Crystal, System, Functional, Remark, Lattice constant a [Å], Lattice constant b [Å], Lattice constant c [Å], Volume per formula unit [Å³]
RP-phase Ba2SnO4, "zero-stress I4/mmm geometry, axes as in the high-symmetry RP parent cell, a ≤ b", DFT-LDA, this method missed its lab check, 4.108, 4.108, 13.064, 110.23